[MACE-MPA-0 (machine-learned potential)] PdNi6 [R-3m, rhombohedral]: lowest q = 0 optical phonon frequency ν_opt (minus sign if imaginary) = 60.97 cm^-1
[r2SCAN+SOC] Pt5Cu7 [P3m1], Li substituting for Cu (site 6 of 7), 4.76% Li: average DOS within approximately ±0.4 eV of the Fermi level = 0.472 states/eV per atom
[MS0] tin(IV) sulfide (SnS2) [R-3m, rhombohedral], Sc dopant on a Sn site (site 2 of 2), site fraction 1/12: total magnetization of the cell = 0.985 μ_B, maximum site-projected spin moment = 0.085 μ_B
[r2SCAN] Ni2Ge [P63/mmc], Ta substituting for Ge, 8.33% Ta: average DOS within approximately ±0.4 eV of the Fermi level = 0.537 states/eV per atom
[HSE06] Y6MoO12 [R-3, rhombohedral], La dopant on an Y site, x_La = 16.7%: computed width of the largest electronic gap close to EF = 3.774 eV, computed highest occupied to lowest unoccupied eigenvalue gap = 3.774 eV
[r2SCAN] Ta4NbVN6 [P-6, hexagonal], neutral antisite vanadium on the Ta sublattice (site 1 of 3), supercell size: 36 atoms: average outward displacement of the defect's nearest neighbors = -0.074 Å, displacement d_max of the most displaced host atom = 0.074 Å
[HSEsol] GaAl3BAs5 [Imm2, orthorhombic], (010) surface, 7.7 Å thick film: electron affinity (EA) = 4.34 eV
[r2SCAN] Pt6AuIn [P4/mmm], neutral Pt-on-In antisite, 32-atom cell, from the pure elements: defect formation energy = 1.52 eV
[MACE-MPA-0 (machine-learned potential)] HfTiNbN3 [P3m1, trigonal]: Hill-averaged shear modulus GH = 124.7 GPa, VRH Young's modulus = 324.2 GPa, single-crystal elastic constant C11 = 433.0 GPa, single-crystal elastic constant C12 = 178.9 GPa, single-crystal elastic constant C13 = 208.2 GPa, single-crystal elastic constant C33 = 373.1 GPa
[r2SCAN] Ca2ZrSnPN3 [Pm, monoclinic]: theoretical density = 4.719 g/cm3, mean nearest-neighbour distance = 2.283 Å, lattice parameter a = 6.346 Å, cell length b = 3.377 Å, unit cell dimension c = 6.373 Å, lattice angle β of the conventional cell = 110.7 degrees
[PBEsol] Cu2HfP2 [P-3m1, trigonal], Sc dopant on a Hf site, site fraction 1/6: energy of substitution = -0.61 eV
[r2SCAN] Ti2PtPdIn2 [P-6m2], Pb substituting for In (next to 3 Pd, 2 Pt and 6 Ti), 1 in 12: average DOS within approximately ±0.4 eV of the Fermi level = 0.714 states/eV per atom
[BEEF-vdW] Ru3Co2Ni2 [R-3m], (0001) surface, 14.3 Å film: work function = 4.88 eV
[PBEsol+D3(BJ)] HgZn5Se2Te4 [P3] (remark: doubtful: it includes the strain energy of another functional's geometry): enthalpy of formation = -0.32 eV per atom
[r2SCAN] Ti3AuAl2 [P4/mmm, tetragonal], neutral H interstitial, 24-atom supercell, referenced to the pure elements: defect formation energy = -0.15 eV
[r2SCAN] Cs2TiF4Cl2 [C2/m, monoclinic], (010) surface, 13.7 Å thick film (remark: doubtful: it includes the strain energy of another functional's geometry): surface energy γ = 0.14 J/m2